Calculated properties

tetragonal ordered MgSn0.5Si0.5N2 in I-4, neutral Si-on-Mg antisite (Si_Mg) (site 2 of 2), periodic cell with 40 atoms by PBEsol => mean outward shift of the defect site's first shell of neighbours -0.288 Å, largest shift of a host atom 0.290 Å